Simulation summary

According to r2SCAN+rVV10//rev-vdW-DF2, CH2C(O)CCHCHC(ads) on Pt(111) (remark: the same calculation in rev-vdW-DF2 missed its lab check) has an E_f [CH4(g)/H2O(g)/H2(g) reference] of 7.29 eV.